First-principles data

Crystal & Symmetry & Functional & Bulk modulus [GPa] \\
\hline
TiPdSi & P-62m & MACE-MPA-0 (machine-learned potential) & 151 \\